First-principles data

Task: estimate the AM05 result for SrCd2N2 (P-3m1, no. 164).
Answer: calculated band gap Eg 0.00 eV

Q: What does rVV10 give for Ti2MoS4Se2 (P-6m2, no. 187)?
A: The density of states within about 0.2 eV of the Fermi energy is 0.490 states/eV per atom.

Task: estimate the DFT (PBEsol) result for V3Ag (Cmmm).
Answer: Poisson's ratio (Voigt–Reuss–Hill average) 0.371, polycrystalline P-wave velocity 5.558 km s⁻¹, transverse wave speed cT in a polycrystalline solid 2.517 km s⁻¹ and θD from the mean sound velocity 351.4 K

Task: estimate the SevenNet-0 (machine-learned potential) result for TaTiVCu (Ama2, no. 40).
Answer: Voigt–Reuss–Hill shear modulus 41.53 GPa, modulus of elasticity (Hill average) 114.9 GPa, ω_max(Γ) of the simulation cell 303.9 cm-1, E_mix (ref. Ti2VCu and Ta2VCu, both P42/mmc) -13.72 meV/atom, Poisson's ratio (Voigt–Reuss–Hill average) 0.383 and polycrystalline P-wave velocity 4.840 km s⁻¹